Within DFT (r2SCAN), Cr₃Mo₃Ge₂ (R3̄) (2/2 superlattice) is found to have a formation energy of 0.01 eV per atom. orthorhombic LaTaO₄ was studied in WC (remark: doubtful: it includes the strain energy of another functional's geometry), where its formation energy equals -3.40 eV per atom. Cu4TiGeSe6 (Cm) was studied in PET-MAD-S 1.6 (machine-learned potential), where its formation energy equals -0.49 eV per atom. TaNbMo8 (P4/n) (2 + 2 superlattice) was studied in DFT (PBEsol), where its formation energy equals -0.09 eV per atom. Within mBEEF, CoSiGe (P4/mbm) (1/1 superlattice) (remark: doubtful: it includes the strain energy of another functional's geometry) is found to have a formation energy of -0.15 eV per atom. RbKO₂ (Aem2) (1/1 superlattice) was studied in mBEEF, where its formation energy equals -1.23 eV per atom. MnPd4Cu3 (P4/mmm) was studied in PET-OMat-S (machine-learned potential), where its formation energy equals -0.19 eV per atom. AlGaS₂Te (Imm2) (1/1 superlattice) was studied in DFT-LDA, where its formation energy equals -0.77 eV per atom. SrCdSb₂ (P4/nmm) was studied in DFT (r2SCAN), where its formation energy equals -0.69 eV per atom. Within DFT (r2SCAN), Hg₄SrAs₂ (R3̄m) is found to have a formation energy of -0.20 eV per atom. CuAuAgIn (Pmm2) (1/1 superlattice) was studied in vdW-DF2 (remark: doubtful: it includes the strain energy of another functional's geometry), where its formation energy equals 0.20 eV per atom. CaMgPN3 (Cm) (1 + 1 superlattice) was studied in DFT (r2SCAN), where its formation energy equals -1.15 eV per atom. CuAgAl₂O₄ (R3̄m) (2/2 superlattice) was studied in SCAN+rVV10 (remark: doubtful: it includes the strain energy of another functional's geometry), where its formation energy equals -2.35 eV per atom. Within DFT (PBEsol), Hf2Zr2C2SeS (P-6m2) (3 + 3 superlattice) is found to have a formation energy of -1.38 eV per atom. CoRhIn₄ (Pmmm) (1/1 superlattice) was studied in hybrid DFT (HSE06) (remark: doubtful: it includes the strain energy of another functional's geometry), where its formation energy equals -0.16 eV per atom. Within TPSS, FeNi₂W (P4/mmm) (remark: doubtful: it includes the strain energy of another functional's geometry) is found to have a formation energy of 0.00 eV per atom. Within DFT (PBEsol), LiBC (P6₃/mmc) is found to have a formation energy of -0.40 eV per atom. MoCoRhAl₃ (Pmma) (2/2 superlattice) was studied in DFT (r2SCAN), where its formation energy equals -0.58 eV per atom. LaYMgGa (P4mm) was studied in PET-OMat-S (machine-learned potential), where its formation energy equals -0.35 eV per atom. Within DFT (PBEsol), Ba₂Au₂GaSn (Pmc2₁) (1/1 superlattice) is found to have a formation energy of -0.66 eV per atom. Within hybrid DFT (HSE06), Li₂Au₂SeS (Amm2) (1/1 superlattice) is found to have a formation energy of -0.74 eV per atom. Within PET-OMAD-S (machine-learned potential), Hf₂HgN (P6₃/mmc) is found to have a formation energy of -1.13 eV per atom. Within SG4, Nb₃In (Pm3̄n) is found to have a formation energy of -0.02 eV per atom. Within RPA@PBEsol, VPt (P4/mmm) (remark: doubtful: it includes the strain energy of another functional's geometry) is found to have a formation energy of -0.62 eV per atom. InAl₂GaAsPSb₂ (P1) (1/1 superlattice) was studied in DFT (PBEsol), where its formation energy equals -0.22 eV per atom. Within PET-OMat-S (machine-learned potential), Ag₄SiGeS₂Te₄ (Cm) (2/2 superlattice) is found to have a formation energy of -0.13 eV per atom. Sc2IrCo (Fm-3m) was studied in DFT (r2SCAN), where its formation energy equals -0.78 eV per atom. Rb₂TiCl₅ (P4/mmm) was studied in DFT (r2SCAN), where its formation energy equals -2.11 eV per atom. Ir₂TeSeF₂ (P3m1) (2/2 superlattice) was studied in DFT-LDA (remark: doubtful: it includes the strain energy of another functional's geometry), where its formation energy equals -0.64 eV per atom. Ni2BC (C2/m) (2 + 2 superlattice) was studied in RPA@r2SCAN, where its formation energy equals 0.21 eV per atom. Within DFT (PBEsol), CoPdNi₂ (R3̄m) is found to have a formation energy of 0.06 eV per atom. Within DFT (r2SCAN), antiperovskite Ca₃SnO is found to have a formation energy of -1.82 eV per atom.